Simulation summary

Within ωB97X-D3(BJ), gaseous MoO2F⁻ (singlet, anion of: fluorodioxomolybdenum) is found to have an energy of zero-point vibrations of 0.193 eV.
The etch step (*Ge)2(*GeH)GeH + NH3(g) → (*Ge)2GeH(NH2) + *GeH2 (NH3 breaking the Ge-Ge dimer bond) on Ge(100)-(2×1):H with one H per dimer atom (1.28 nm² cell) was studied in transition-state theory on RPBE//r2SCAN+rVV10 (remark: r2SCAN+rVV10 missed its lab check on barriers), where its common logarithm of the rate in s⁻¹ per empty site for crossing the barrier from the gas at 1 Torr and 25 °C equals -16.6, its common logarithm of the rate in s⁻¹ per empty site for crossing the barrier from the gas at 1 Torr and 250 °C equals -8.0 and its common logarithm of the rate in s⁻¹ per empty site for crossing the barrier from the gas at 1 Torr and 600 °C equals -3.3.
interstitial H in amorphous InGaZnO4 (cooled at 270 K/ps) (168-atom sample no. 4, Fermi level at the conduction band minimum, against ½H2) was studied in HSE06 (relaxed in HSE06) (remark: a learned potential made the glass; the activation energy is too high, to judge by measurements; the highest saddle's energy is only estimated), where its sum of the lowest formation energy and the long-range migration barrier, charge +1 equals 0.25 eV.
The adsorbed product of the step OH* + aniline → NHPh* + H2O on surface-hydroxylated bixbyite-structured Y$_2$O$_3$(111) bearing 3.1 bridge-bonded OH per nm² (coverage 0.52 per nm²) was studied in r2SCAN on r2SCAN+rVV10 geometries (remark: the product may have lower forms), where its E$_{vac}$(with adsorbate) − E$_{vac}$(without adsorbate) equals 0.31 eV.
B at the coincidence interface of Ir(111) with bcc Ta(110) (one solute atom per 0.77 nm², matched at 6:5 surface cells, rotated by 19.5°, Ta strained by 0.8% and -1.3%) was studied in DFT-r2SCAN (remark: not checked against measurements; an idealized interface, with no sites tried inside the Ta; the conductor would break within itself first), where its free-surface segregation energy from an interstitial site in bulk Ir (negative if bound) (solute on the Ta fracture surface) equals -1.13 eV.
Within DFT-HSE06, As replacing Si paired with a Si vacancy defect in 4H-SiC (P6$_3$mc) (4H polytype, charge -2, spin 1/2, on the quasi-cubic site of Si and the quasi-cubic site of Si, about C1 symmetry, nucleus: Si with 4 C at 1.83 to 1.91 Å, 1.83 Å from the atom with the most spin) (remark: the isotropic part lacks core polarization) is found to have a ²⁹Si a$_{iso}$ of 31.9 MHz and a ²⁹Si anisotropic hyperfine parameter b (with A∥ = a + 2b) of 0.70 MHz.
the reaction TiCpCl3* → Ti(cyclo[CCHCHCHCH])Cl3* + H* on Si-terminated C54-TiSi2(111) was studied in rev-vdW-DF2, where its d(C–H) at the transition state for the bond being cleaved equals 1.39 Å, its magnitude of the TS imaginary frequency with the slab atoms held fixed equals 1073 1/cm, its transition-state net Bader charge of the adsorbate equals -0.91 e and its ZPE correction to the forward barrier equals -0.21 eV.
Within a collision-limit estimate on r2SCAN-D4//PBE0-D3(BJ), the gas-phase reaction Rh(Me-amd)3 → Rh(Me-amd)2 + Me-amd (Me-amd: N,N'-dimethylacetamidinato) (remark: not checked against measurements) is found to have a log10 of the upper limit to the high-pressure-limit rate constant (s⁻¹) at 200 °C of -4.7, a log10 of the upper limit to the high-pressure-limit rate constant (s⁻¹) at 300 °C of -0.2 and a log10 of the upper limit to the high-pressure-limit rate constant (s⁻¹) at 400 °C of 2.9.
Zn single atom + V_Se(top) in free-standing GaSe monolayer (where it lands from above, in a periodic sheet of 63 atoms) was studied in r2SCAN+rVV10, where its highest occupied eigenvalue aligned to the electrostatic vacuum potential on the atom's side equals -5.66 eV and its lowest unoccupied molecular orbital (LUMO) energy with respect to the vacuum on the atom's side of the sheet equals -4.01 eV.
Within HSE06 on r2SCAN geometries, an H atom (neighbours Ga at 1.58 Å (which has 3 O), In at 2.10 Å (5 O); nearest O at 2.61 and 2.84 Å) at an O vacancy holding one H (charge 0; as H on metal; the missing O was bonded to 1 In and 2 Ga; nearest metals Ga at 1.8 Å, Ga at 2.0 Å, In at 2.1 Å, Ga at 3.6 Å and Ga at 3.6 Å) in amorphous In-Ga oxide (In:Ga = 1:5) (remark: a learned potential made the glass; it may ionize in a larger cell; this form is never the stable one in HSE06) is found to have a spin-up minus spin-down s-electron count in the atomic PAW sphere of 0.016 electrons.
Fe replacing Ti in anatase TiO$_2$ (I4$_1$/amd) (charge -1, spin 5/2, about D2d symmetry, nucleus: Ti with 6 O at 1.90 to 2.00 Å, 3.03 Å from the atom with the most spin, mean of 4 alike) was studied in r2SCAN on HSE06 geometries (remark: not checked against measurements), where its C$_Q$(⁴⁷Ti) equals -4.20 MHz.
Within r2SCAN+rVV10, wurtzite GaN with 25% Gd on the cation sublattice (stress-free, one quasi-random Ga36Gd12N48 cell) (remark: not checked against measurements) is found to have a piezoelectrically stiffened longitudinal sound velocity along the c axis of 6.32 km/s.